Al diffusion along the coincidence interface of Rh(111) with Al-terminated α-Al2O3(0001), matched at 3:1 surface cells, rotated by 30°, Al2O3 strained by -2.2% and -2.2%; DFT (PBEsol) (remark: the same calculation in r2SCAN missed its lab check; an idealized interface; the cell's two interfaces act on each other across the thin layer); migration barrier of the pair of substitutional Al and a vacancy on Rh sites (along [-101]) 1.63 eV; migration barrier of the pair of substitutional Al and a vacancy on Rh sites (along [1-21]) 1.63 eV; migration barrier of the Al interstitial or interstitialcy (along [-101]) 1.62 eV; migration barrier of the Al interstitial or interstitialcy (along [1-21]) 1.62 eV